* RbV5Se8 (C2/m, no. 12): r2SCAN+rVV10 volume 21.1 Å^3/atom
* Pb7ZnZr8O24 (P1, no. 1): B3LYP net magnetization 0.00 Bohr magnetons per atom
* ZnGaAsS (R3m): HSE06 hybrid DFT calculated direct gap Eg^dir 1.84 eV, calculated fundamental gap including spin–orbit effects 1.73 eV, theoretical density 4.66 g/cm³, E_compound − E_competing phases 39 meV atom⁻¹
* defect chalcopyrite ZnGa2S4 (I-4, no. 82), (103) surface: r2SCAN+rVV10 surface energy 0.82 J m⁻²
* kesterite Cu2ZnSiS4 (I-4), (101) surface: r2SCAN meta-GGA surface energy 0.53 J m⁻²
* ordered W0.75Mo0.25Se2 (P-6m2, no. 187), vanadium incorporated on the molybdenum sublattice: a hydrogen-like model (on r2SCAN+rVV10's band mass) (remark: a hydrogen-like estimate) acceptor level above the VBM 0.10 eV, depth of the defect's deepest level from the nearer band edge 0.10 eV
* Sc6AsS5 (C2/m): the RPA on the rivals' mixture (on r2SCAN's orbitals) ΔE_RPA relative to the competing phase mixture 14 meV atom⁻¹
* Ag2MgSnSe4 (I-42m): an optimally tuned hybrid with spin-orbit coupling calculated bandgap 1.32 eV